| crystal | symmetry | case | theory | remark | result |
|---|---|---|---|---|---|
| B6P5N | P31m, #157 | - | HSE06@PBE | - | calculated bandgap energy 1.65 eV |
| AlB2N3 | Cm | -1% uniaxial strain along [001] | PBE | without LO-TO splitting | highest Γ-point phonon frequency 1289 cm⁻¹ |
| LaOBiSe2 | P4/nmm, #129 | - | PBE+D3(BJ) | - | min. optical phonon freq. at Γ (imag. as negative) 21.72 cm⁻¹ |
| Al2InScO6 | P-3m1, #164 | at 6 gigapascals | PBEsol | - | εs 12.4 |
| VTa2ZrN4 | Cmmm, #65 | at 3 gigapascals | MACE-MPA-0 (machine-learned potential) | - | mean atomic volume 10.5 Å³ per atom |
| NiCo2Ta3Si3 | P3m1, #156 | - | PBE | - | calculated bandgap energy 0.00 eV |
| Pt2S3Se | - | sheet | HSEsol | doubtful | electron affinity χ 4.20 eV |
| Zn5Ag5Sr2 | P6mm, #183 | +0.5% isotropic strain within the (0001) plane | PET-OMat-S (machine-learned potential) | - | mean atomic volume 20.9 Å³ per atom |